Simulation summary

r²SCAN run on low-density a-InGaZnO4 model with ρ = 5.53 g·cm⁻³, O atom (bonded to 1 In, 1 Ga and 1 Zn; 3.69 Å from the defect) at interstitial H (charge -1; as a hydroxyl; nearest metals Ga at 2.4 Å, Zn at 2.5 Å, Ga at 2.7 Å, In at 2.9 Å and Zn at 3.0 Å) (remark: not checked against measurements; a learned potential made the glass; metals trap two of the electrons, and in HSE06 such forms are almost never as stable as charge +1; includes a lasting rearrangement of the glass; without the cell's charged background, about 0.2 eV higher per unit of positive charge; with the core hole its sign may differ) finished: initial-state chemical shift of the O 1s binding energy from its mean in the defect-free film = -0.56 eV, O 1s BE shift (initial state only, same atom, defective minus pristine) = -0.08 eV
HSE06-D3(BJ)//r2SCAN+rVV10 run on amorphous SiO2 with 4.1 OH per nm², TaCl5 adsorbed on a full inhibitor layer of (dimethylamino)trimethylsilane (bound by SiMe3(NMe2) + H* → SiC3H9* + C2H7N; 2.8 per nm²), 1.45 nm² cell (remark: not checked against measurements; one patch of a glass that a learned potential made; the slab has a lower form) finished: adsorption energy of the intact molecule, negative when bound = -0.69 eV